Computed values

With DFT-PBEsol, we obtain for bcc Nb a mean density of states in a window of roughly ±0.2 eV centred on E$_{F}$ of 1.465 states/eV per atom, a ⟨v$_{F}$⟩ of 5.782 10⁵ m/s, an isotropic shear modulus μ (Hill approximation) of 30.45 GPa, an isotropic Young's modulus in the Voigt–Reuss–Hill (VRH) scheme of 86.60 GPa, a single-crystal elastic constant C11 of 266.5 GPa and a single-crystal elastic constant C12 of 143.8 GPa. In experiments on it, the shear modulus is 38.2 GPa (polycrystal, 293 K, compact niobium), the Young's modulus is 103.4 GPa (298 K), the C11 is 245 GPa (single crystal, 298 K) and the C12 is 134 GPa (cubic, single crystal, 298 K).

With PBE0, we obtain for orthorhombic potassium niobium oxide (KNbO$_{3}$) (Amm2) (sheared by +2.25% between the [100] and [010] axes) a theoretical energy gap of 4.07 eV.

Calculations on orthorhombic B$_{3}$PAs$_{2}$ (Imm2) with DFT-PBEsol (remark: without LO-TO splitting) yield a highest phonon wavenumber at q = 0 (without LO–TO splitting) of 776 cm-1.

Calculations on orthorhombic intermetallic Fe$_{4}$Pt$_{3}$Pd (Cmmm) (ε$_{biax}$ = +0.5% in the (010) plane) with DFT-PBE yield a distance from Pd to its farthest first-shell neighbor of 2.737 angstrom and an ε$_{zz}$ (z normal to the (010) plane) of -0.300 %.

With DFT-PBE, we obtain for cubic calcium nickel germanide (Ca$_{3}$Ni$_{4}$Ge$_{4}$) (I-43m) a magnetization M of 0.00 μB per atom.

With DFT-PBE, we obtain for rhombohedral magnesium scandium gallium oxide (MgScGaO$_{4}$) (R3m) (uniaxial [0001] strain of +3%) an a of 3.302 angstrom, a cell length c of 26.06 angstrom, a calculated density of 4.108 g cm⁻³, a mean distance to the closest neighbouring atom of 1.998 angstrom, a minimum distance from Mg to its nearest neighbors of 1.986 angstrom and a distance from Mg to its farthest first-shell neighbor of 2.036 angstrom.

With PET-OMAD-S (machine-learned potential), we obtain for orthorhombic hafnium titanium germanide (HfTiGe$_{2}$) (Pmma) a B$_{0}$ of 122 GPa.

Calculations on In2HfWO7 (Cm) with LAK (remark: doubtful: it includes the strain energy of another functional's geometry) yield a heat of formation of -2.36 eV per atom.

With DFT (LDA), we obtain for trigonal ZrSSe (P3m1) an average electron effective mass of 0.49 m_e.

Calculations on tetragonal In$_{3}$P$_{2}$Sb (I-4m2) with TPSS yield a wavenumber of the lowest-lying optical phonon at the Brillouin zone centre (negative if imaginary) of 41.98 cm-1.

With r2SCAN0, we obtain for rhombohedral GeSb$_{2}$Se$_{2}$Te$_{2}$ (R3m) a theoretical energy gap of 0.47 eV.

With DFT-r2SCAN, we obtain for tetragonal intermetallic MgCu$_{6}$Zn (P4/mmm) (ε$_{biax}$ = +1.6% in the (110) plane) an a of 3.693 angstrom, a cell length c of 7.452 angstrom, a calculated density of 7.698 g cm⁻³, a mean distance to the closest neighbouring atom of 2.575 angstrom, a minimum distance from Cu to its nearest neighbors of 2.575 angstrom and a distance from Cu to its farthest first-shell neighbor of 2.668 angstrom.

Calculations on triclinic SnSiGe$_{2}$O$_{8}$ (P-1) with DFT-PBEsol yield an average electron effective mass of 0.22 m_e.

Calculations on trigonal PbMgSeTe (P3m1) (P = 4.5 GPa) with revTPSS yield an average electron effective mass of 0.44 m_e.

With GFN1-xTB (tight binding), we obtain for wurtzite InP (uniaxial [0001] strain of -1%) a ΔE vs. the undeformed cell of 0.880 meV per atom and a uniaxial normal stress (compression negative) of -1.038 GPa.

With DFT-PBEsol, we obtain for AlGaO3 (R3c) (-2% biaxial strain in the (11-20) plane) an a of 4.834 angstrom, a cell length c of 12.94 angstrom, a calculated density of 5.415 g cm⁻³, a mean distance to the closest neighbouring atom of 1.865 angstrom, a minimum distance from Ga to its nearest neighbors of 1.889 angstrom and a distance from Ga to its farthest first-shell neighbor of 2.107 angstrom.

Calculations on monoclinic intermetallic PtCo (C2/m) with DFT (LDA) yield a magnetization M of 1.14 μB per atom. Experiment gives PtCo (tetragonal, P4/mmm) a saturation moment per atom of 1.18 μB.

Calculations on orthorhombic platinum silicide (PtSi) (Pmmn) (in the NiSi lattice) with DFT-PBEsol yield a θ$_{D}$ from the mean sound velocity of 448.6 K.

With DFT-PBE, we obtain for monoclinic Ge$_{3}$Si (Cm) a theoretical energy gap of 0.44 eV.

Calculations on B1 ScN (uniaxial [001] strain of +1%) with optB88-vdW yield a wavenumber of the lowest-lying optical phonon at the Brillouin zone centre (negative if imaginary) of 248.9 cm-1.

Calculations on trigonal WMoS$_{3}$Te (P3m1) ((0001) in-plane biaxial strain of +3%, no out-of-plane cell relaxation) with PBE+D3(BJ) yield a mean distance to the closest neighbouring atom of 2.483 angstrom, a minimum distance from S to its nearest neighbors of 2.426 angstrom and a distance from S to its farthest first-shell neighbor of 2.445 angstrom.

With PBE+D3(BJ), we obtain for tetragonal silver indium oxide (AgInO$_{2}$) (P4/mmm) (remark: doubtful) a mean density of states in a window of roughly ±0.2 eV centred on E$_{F}$ of 0.281 states/eV per atom.

Calculations on orthorhombic titanium platinum palladium silicide (Ti$_{2}$PtPdSi$_{2}$) (Pmn2$_{1}$) (ε$_{biax}$ = +3% in the (100) plane) with DFT-PBE yield a volume per atom of 15.4 Å³ per atom.

Calculations on tetragonal lithium gold antimonide (LiAu$_{2}$Sb$_{2}$) (I4/mmm) with DFT-r2SCAN yield a volume per atom of 25.0 Å³ per atom.

Calculations on a nanosheet of NaSbSeTe (+2.4% uniaxial strain along the shortest lattice vector) with r2SCAN+D3(BJ) yield a theoretical lowest direct bandgap of 0.420 eV.

Calculations on cubic niobium iron antimonide (NbFeSb) (F-43m) with DFT (LDA) yield a volume per atom of 16.7 Å³ per atom.

Calculations on tetragonal titanium iron tin carbide (Ti$_{2}$Fe$_{4}$SnC) (P4/mmm) (P = 5 GPa) with DFT (LDA) yield a volumetric change of -1.903 %.

With DFT-PBEsol, we obtain for GeSiO4 (F-43m) a heat of formation of -2.22 eV per atom.

Calculations on CaI2 (P42/mnm) with DFT-PBE yield a theoretical energy gap of 3.34 eV. Experimentally, CaI2 (P-3m1) has a band gap of 6.0 eV.

With PET-OMat-S (machine-learned potential), we obtain for tetragonal strontium iron osmium oxide (Sr$_{2}$FeOsO$_{6}$) (P4/mmm) a single-crystal elastic constant C44 of 75.25 GPa.

With DFT-PBEsol, we obtain for monoclinic AlIn$_{3}$P$_{2}$As$_{2}$ (Pm) a heat of formation of -0.27 eV per atom.

Calculations on trigonal copper lead tin sulfide (Cu$_{2}$PbSnS$_{5}$) (P3m1) with rev-vdW-DF2 yield a volume per atom of 19.4 Å³ per atom.